Calculated properties

silicon, nickel on a lattice site, charge +1, spin 1/2, about C3v symmetry, nucleus: Si with 1 Ni at 2.28 Å and 3 Si at 2.36 Å, 2.28 Å from the atom with the most spin by PBEsol on HSE06 geometries (remark: sensitive to the k-mesh; the isotropic part lacks core polarization) → A_iso(²⁹Si) -74.4 MHz, axial spin-dipolar term b of the ²⁹Si A-tensor (A∥ = a_iso + 2b) -21.7 MHz
amorphous InGaZnO4 of low density (4.75 g/cm³), O atom (bonded to 2 In and 2 Zn; 3.22 Å from the defect) at interstitial H (charge -1; as a hydroxyl; nearest metals Zn at 2.5 Å, In at 2.6 Å, Zn at 2.6 Å, In at 3.0 Å and Zn at 3.0 Å) by r²SCAN (remark: not checked against measurements; a learned potential made the glass; it may ionize in a larger cell; metals trap two of the electrons, and in HSE06 such forms are almost never as stable as charge +1; without the cell's charged background, about 0.2 eV higher per unit of positive charge; with the core hole its sign may differ) → O 1s binding energy shift in the initial-state approximation, relative to the O mean in the pristine film 0.20 eV, defect-induced initial-state shift in the O 1s binding energy of the same atom 0.23 eV
bare W(100) surface, one impact of a neutral 8 eV He atom, incident along the normal, on a line that passes 1.16 Å from W at the top and 1.63 Å from W at the top, slab at 0 K, depths below the host's highest atom, negative above it by r2SCAN molecular dynamics (remark: one trajectory, not a mean) → kinetic energy (KE) of the substrate atoms at a simulation time of 23.8 fs 0.65 eV, kinetic energy (KE) of the substrate atoms at a simulation time of 28.3 fs 0.78 eV, kinetic energy (KE) of the substrate atoms at a simulation time of 32.1 fs 0.79 eV, kinetic energy (KE) of the substrate atoms at a simulation time of 35.7 fs 0.77 eV, kinetic energy (KE) of the substrate atoms at a simulation time of 39.2 fs 0.74 eV, kinetic energy (KE) of the substrate atoms at a simulation time of 42.7 fs 0.70 eV
α-MoSi2 [I4/mmm] by RPBE + Boltzmann transport (remark: the same calculation in r2SCAN missed its lab check) → ρa(673 K), phonon-limited 53.2 micro-ohm cm, electrical resistivity due to phonon scattering at 673 K, current along c 34.8 micro-ohm cm, direction-averaged phonon-limited resistivity at 673 K 45.2 micro-ohm cm